| crystal | symmetry | system | functional | DOS within ~0.4 eV of E<sub>F</sub> [states/eV per atom] |
|---|---|---|---|---|
| FeB-type HfSi | No. 62 | - | optB88-vdW | 0.266 |
| PtAl<sub>4</sub>Si | No. 123 | Si-site Ga, 1 in 4 | HSE06 hybrid DFT | 0.220 |
| Li<sub>8</sub>Pb<sub>3</sub> | No. 12 | - | r2SCAN meta-GGA | 0.223 |
| NbMo<sub>3</sub>S<sub>3</sub>Se<sub>5</sub> | No. 8 | - | r2SCAN meta-GGA | 0.317 |